Compound & Space group & Theory & Result \\
\hline
KAgThS3 & Cmcm & r2SCAN+rVV10 & average volume per atom 25.6 Å3/atom \\
GdDyH₂Br₄ & P6̄m2 & r2SCAN+rVV10 shifted to the HSE06 gap & n_o(589 nm) 2.10; RI at 589 nm (along c) 2.03 \\
CuPdSe & C2/m & r2SCAN & average QTAIM atomic volume of Cu 11.4 Å³; average QTAIM atomic volume of Pd 17.1 Å³; average QTAIM atomic volume of Se 20.4 Å³ \\
Gd2Cu(SeO3)4 & P21/c & r2SCAN & magnetic moment on the gadolinium atom 6.90 μ_B; magnetic moment on the copper atom -0.67 μ_B \\